amorphous SiO2 with 4.1 × 10¹⁴ OH groups/cm², reaction (O)2Zr(C5H5)(NMe2)* + H2O → (O)2Zr(C5H5)(OH)* + HNMe2 (co-reactant's ligand exchange; following O-H* + ZrCp(NMe2)3 → O-Zr(C5H5)(NMe2)2* + HNMe2 and then O-H* + O-Zr(C5H5)(NMe2)2* → (O)2Zr(C5H5)(NMe2)* + HNMe2; the grafted Zr is bonded to two O of the surface), in-plane supercell area of 1.45 nm² by HSE06-D3(BJ)//r2SCAN+rVV10 (remark: not checked against measurements; one patch of a glass that a learned potential made; the reference surface relaxed to a lower form) => adsorption energy before reaction (negative if bound) -0.65 eV, reaction energy (from the separated reactants to the separated products) -0.33 eV, reaction energy (from the separated reactants to the separated products, at the best site found) -0.30 eV, reaction energy (from the separated reactants to the adsorbed products, before desorption) -0.95 eV, desorption energy of the gaseous product 0.63 eV
H-terminated Ge(001)-(2×1), reaction GeCl2(g) + H* → GeHCl2* (insertion in a surface bond) at a surface Ge atom, A = 2.56 nm² per surface cell by ωB97M-V//r2SCAN+rVV10 (remark: not checked against measurements) => adsorption energy before reaction (negative if bound) -0.67 eV, reaction energy (from the separated reactants to the product) -1.04 eV
H-saturated Si(100)-2×1 (two H per dimer, one on each Si), reaction Si-H* + AlMe2Cl → Si-Me* + AlHMeCl (ligand's swap with surface hydrogen), in-plane supercell area of 1.18 nm² by RPBE//r2SCAN+rVV10 (remark: not checked against measurements) => adsorption energy before reaction (negative if bound) 0.20 eV, reaction energy (from the separated reactants to the separated products) 0.15 eV, reaction energy (from the separated reactants to the adsorbed products, before desorption) 0.59 eV, desorption energy of the gaseous product -0.43 eV